Calculated properties

crystal, space group, case, functional, remark, result, observed
Fe2Pd5Ni2Si, P4/mmm, -, PET-OMat-S (machine-learned potential), without LO-TO splitting, highest-frequency Γ mode without LO–TO splitting 317 cm⁻¹, -
PbSiP2, P3m1, -, DFT-PBEsol, -, volume 26.1 Å³ per atom, -
NbWCo10, P312, at 1.5 GPa, DFT-r2SCAN, -, unit cell dimension a 4.392 angstrom; cell parameter along the c axis 8.268 angstrom; mass per unit volume 10.41 g/cm^3; nearest-neighbor distance averaged over all atoms 2.491 angstrom, -
aluminum titanate, Pnnm, at 10 GPa, DFT-r2SCAN, -, maximum first-shell bond length around titanium 1.803 angstrom; volume change -5.721 %, -
TaNb3As2N2, Cm, at 1.5 GPa, PET-OMat-S (machine-learned potential), -, volume 14.2 Å³ per atom, -
K3Ba6SbAs2O3, C2/m, -, DFT-PBEsol, -, electron band mass 0.14 m_0, -
Ca3HfZrO7, I4mm, -, evGW0@r2SCAN, -, calculated band gap 5.23 eV, -
LuScH2ClI3, P3m1, -, DFT (LDA), -, calculated smallest valence-to-conduction band gap at the same k-point 2.078 eV, -
VPt3S8, C2/m, -, PBEsol+DMFT, -, maximum dynamically screened moment of a d shell in the paramagnetic state 1.333 Bohr magnetons; largest instantaneous d-shell moment m_inst 2.057 Bohr magnetons; quasiparticle mass renormalisation 2.157, -
carbon tetrafluoride, C2/c, -, DFT (LDA), -, calculated band gap 10.45 eV, -
Ag2CuIn, P4/mmm, -, PBEsol+SOC, -, DOS within ~0.2 eV of EF 0.294 states/eV per atom, -
Ni6Cu2Sn4BiSb, P1, -, DFT-HSE06, -, DOS within ~0.4 eV of EF 0.316 states/eV per atom, -
ZrNbSi2, P-6m2, at 5 GPa, DFT-r2SCAN, -, unit cell dimension a 3.905 angstrom; cell parameter along the c axis 5.293 angstrom; mass per unit volume 5.709 g/cm^3; nearest-neighbor distance averaged over all atoms 2.542 angstrom; mean bond length between the Si site and its 8 nearest neighbours 2.623 angstrom, -
Ru9Pt, P-6m2, at 5 GPa, DFT-r2SCAN, -, volume change -1.462 %, -
ordered Ge1.5Si1.5N4, R3, "+1.5% biaxial strain in the (0001) plane, other dimensions held", DFT-PBEsol, without LO-TO splitting, highest-frequency Γ mode without LO–TO splitting 871 cm⁻¹, -
RhAg3Cu4, P2/m, -, DFT-r2SCAN, -, volume 14.0 Å³ per atom, -
PtHgF6, R-3, -, DFT-r2SCAN, -, mass per unit volume 7.493 g/cm^3; nearest-neighbor distance averaged over all atoms 1.997 angstrom; unit cell dimension a 5.117 angstrom; cell parameter along the c axis 14.94 angstrom; mean bond length between the Pt site and its 6 nearest neighbours 1.952 angstrom, "density = 7.55 g/cm³ (LiSbF6 type, powder), a = 5.132 Å (LiSbF6 type)"
Co6GaAl5, Cmmm, -, optPBE-vdW, -, calculated band gap 0.00 eV, -
Mg6SnO8, Fm-3m, "+1.5% biaxial strain in the (001) plane, other dimensions held", LAK, -, calculated smallest valence-to-conduction band gap at the same k-point 4.716 eV, -
W2MoCrN4, P-6, -, DFT-PBEsol, -, formation energy -0.48 eV/atom, -
Mg4Pd3Cd, R-3m, -, PET-OMat-S (machine-learned potential), -, GH 24.45 GPa; Hill-averaged Young's modulus 66.46 GPa; elastic constant C11 130.5 GPa; elastic constant C12 61.91 GPa; elastic constant C13 45.55 GPa; elastic constant C33 139.8 GPa, -
KTaF6, R-3m, -, DFT-PBEsol, doubtful, direction-averaged hole mass mh (harmonic mean) 5.112 m_0, -
ScIrPdB2, I-4m2, -, DFT-r2SCAN, -, elastic constant C33 375.2 GPa; elastic constant C44 125.7 GPa; Voigt-Reuss-Hill Poisson ratio ν_VRH 0.263; longitudinal wave speed cL in a polycrystal 6.356 km s⁻¹; aggregate shear-wave velocity VS 3.602 km s⁻¹; Debye temperature (elastic) 517.5 K, -
ordered Hf0.75Zr0.25O2, P-4m2, -3% biaxial strain in the (110) plane, DFT-PBEsol, -, lowest optical phonon frequency at Γ (imaginary shown as negative) 59.75 cm⁻¹; average high-frequency dielectric constant 5.329; long-wavelength index of refraction (isotropic average) 2.308, -